DFT results

crystal; symmetry; case; functional; surface formation energy [J m⁻²]
La10Sb3Te3(11-20) slab; P-62m; -; r2SCAN+rVV10; 1.03
MnTaNbO6; P21212; (011) surface; r2SCAN; 1.06